[HSE03] FeZr2Sc(110) surface [Pnma, orthorhombic], 7.7 Å film: electron work function = 3.08 eV
[r²SCAN] NbP2(110) surface [C2/m, monoclinic], 9.0 Å film: surface energy = 1.60 J m⁻²
[PBEsol+DMFT] TaMo2VS8 [Pmm2, orthorhombic], indium at the molybdenum position (site 2 of 2), 1 in 4: largest long-lived d-shell local moment in the paramagnetic state = 0.362 μ_B, largest instantaneous d-shell magnetic moment = 1.802 μ_B
[r²SCAN+SOC] Ga2Ir4SrGe4(001) surface [I-42m, tetragonal], 13.4 Å film: electron work function = 4.74 eV
[WC] Ga2NiBa [R-3m, rhombohedral]: D(E) averaged from about 0.2 eV below to about 0.2 eV above EF = 0.741 states/eV per atom, mean Fermi speed = 4.400 10⁵ m/s
[r²SCAN] Nb5Si2P [Fmmm], neutral P-on-Si antisite, 32-atom cell: average nearest-neighbor outward relaxation at the defect site = -0.014 Å, maximum displacement of a host atom from its unrelaxed position = 0.022 Å
[HSE] ZrAu2K2Te4 [C222, orthorhombic]: enthalpy of formation = -0.87 eV atom⁻¹
[HSE] SnVS4(110) surface [Imma, orthorhombic], 9.8 Å film: calculated energy gap = 0.00 eV